DFT results

Within r2SCAN meta-GGA, Ca2Ni3Ge (P63/mmc) is found to have an average QTAIM charge of Ca of 1.26 e, an average QTAIM charge of Ni of -0.62 e and an average QTAIM charge of Ge of -0.67 e.